First-principles data

We ran optB88-vdW on the half-Heusler LuPtBi(110) surface (F-43m) (7.1 Å film) and found that its density of states within about 0.2 eV of the Fermi level is 0.329 states/eV per atom. We ran rVV10 on the Pd(001) surface (Fm-3m) (13.7 Å film) and found that its density of states within about 0.2 eV of the Fermi level is 2.148 states/eV per atom. When the CaGa(100) surface (Cmcm) (5.9 Å film) is calculated with vdW-DF-cx, the density of states within about 0.2 eV of the Fermi level is 0.400 states/eV per atom. When the (010) surface of HfTiSi2 (P21/m) (5.5 Å film) is calculated with DFT (PBEsol), the density of states within about 0.2 eV of the Fermi level is 0.523 states/eV per atom. We ran DFT (PBE) on the (010) surface of Ga (Cmce) (11.7 Å film) (remark: doubtful) and found that its density of states within about 0.2 eV of the Fermi level is 0.566 states/eV per atom. When the Ni2PAs(11-20) surface (P-6m2) (8.7 Å film) is calculated with DFT-LDA, the density of states within about 0.2 eV of the Fermi level is 0.559 states/eV per atom. When tetragonal WSi2 (I4/mmm) is calculated with rev-vdW-DF2, the density of states within about 0.2 eV of the Fermi level is 0.095 states/eV per atom. When GeCo (Pm-3m) is calculated with DFT (PBE), the density of states within about 0.2 eV of the Fermi level is 0.615 states/eV per atom, the mean Fermi velocity is 3.772 10⁵ m/s, the spin polarisation near the Fermi level is -33.02 % and the largest spin moment on one atom is 0.880 μB. We ran SCAN on the α-Ti(0001) surface (9.3 Å film) and found that its density of states within about 0.2 eV of the Fermi level is 1.599 states/eV per atom. When a freestanding sheet of ZrSnSe2Te2 (P2/m) (1 layer) is calculated with PBE+D3(BJ) (remark: doubtful), the density of states within about 0.2 eV of the Fermi level is 0.280 states/eV per atom. We ran DFT (PBE) on the MnPtAs(110) surface (F-43m) (6.3 Å film) and found that its density of states within about 0.2 eV of the Fermi level is 0.394 states/eV per atom, its spin polarisation near the Fermi level is 42.13 % and its largest spin moment on one atom is 3.888 μB. When LaY (P3m1) is calculated with vdW-DF2, the density of states within about 0.2 eV of the Fermi level is 1.539 states/eV per atom and the mean Fermi velocity is 2.306 10⁵ m/s. We ran PBE+D3 on SnSb (Pmna) and found that its density of states within about 0.2 eV of the Fermi level is 0.503 states/eV per atom. We ran DFT (PBE) on a (001) film of FeB (about 7 Å thick, with Ga for the outermost B) and found that its density of states within about 0.2 eV of the Fermi level is 0.615 states/eV per atom, its spin polarisation near the Fermi level is -27.42 % and its largest spin moment on one atom is 2.162 μB. When the FeSbAs(100) surface (Pmn21) (7.5 Å film) is calculated with DFT (PBEsol) (remark: doubtful), the density of states within about 0.2 eV of the Fermi level is 0.860 states/eV per atom. When Ru2NiAl3 (Cmmm) is calculated with DFT (PBEsol) (remark: doubtful), the density of states within about 0.2 eV of the Fermi level is 0.256 states/eV per atom. When the full-Heusler MnNi2Sb(110) surface (6.3 Å film) is calculated with r2SCAN+rVV10, the density of states within about 0.2 eV of the Fermi level is 0.689 states/eV per atom, the spin polarisation near the Fermi level is -19.44 % and the largest spin moment on one atom is 4.068 μB. We ran DFT (PBE) on the Ta2VC3(001) surface (Immm) (4.6 Å film) and found that its density of states within about 0.2 eV of the Fermi level is 0.714 states/eV per atom. When the CuAl4(010) surface (Immm) (7.7 Å film) is calculated with DFT (PBEsol) (remark: doubtful), the density of states within about 0.2 eV of the Fermi level is 0.393 states/eV per atom. When Si2CGe (P3m1) is calculated with DFT (PBEsol), the density of states within about 0.2 eV of the Fermi level is 0.250 states/eV per atom. We ran DFT-LDA on a sheet of ZnSiCS (R3m) (1 layer) and found that its density of states within about 0.2 eV of the Fermi level is 0.277 states/eV per atom. We ran DFT (PBE) on a (001) thin film of Fe4Ni (about 7 Å thick, with W for the outermost Fe) and found that its density of states within about 0.2 eV of the Fermi level is 1.506 states/eV per atom, its spin polarisation near the Fermi level is -40.83 % and its largest spin moment on one atom is 1.815 μB. We ran WC on the CSi7(010) surface (Cm) (5.4 Å film) and found that its density of states within about 0.2 eV of the Fermi level is 0.214 states/eV per atom. We ran r2SCAN meta-GGA on Fe5Ni2 (C2/m) and found that its density of states within about 0.2 eV of the Fermi level is 0.743 states/eV per atom, its spin polarisation near the Fermi level is -65.13 % and its largest spin moment on one atom is 2.762 μB. When the (110) surface of beta-Sn (I41/amd) (8.2 Å film) is calculated with DFT (PBEsol), the density of states within about 0.2 eV of the Fermi level is 0.667 states/eV per atom. We ran WC on the CoNi(10-10) surface (R-3m) (5.6 Å film) and found that its density of states within about 0.2 eV of the Fermi level is 1.379 states/eV per atom, its spin polarisation near the Fermi level is -77.64 % and its largest spin moment on one atom is 1.833 μB. When the TiW(010) surface (Cmmm) (9.1 Å film) is calculated with DFT (PBEsol), the density of states within about 0.2 eV of the Fermi level is 1.476 states/eV per atom. When the hcp Re(10-11) surface (P63/mmc) (10.5 Å film) is calculated with PW91, the density of states within about 0.2 eV of the Fermi level is 1.001 states/eV per atom. When the Lu2PBi(11-20) surface (R-3m) (6.0 Å film) is calculated with DFT (PBEsol), the density of states within about 0.2 eV of the Fermi level is 0.563 states/eV per atom. We ran DFT (PBEsol) on the (010) surface of Th2SiGe (Pmc21) (17.6 Å film) and found that its density of states within about 0.2 eV of the Fermi level is 0.796 states/eV per atom. We ran DFT-LDA on SnSi (Pmma) and found that its density of states within about 0.2 eV of the Fermi level is 0.093 states/eV per atom. When ZrCuSn2 (P4/nmm) is calculated with vdW-DF-C09, the density of states within about 0.2 eV of the Fermi level is 0.482 states/eV per atom.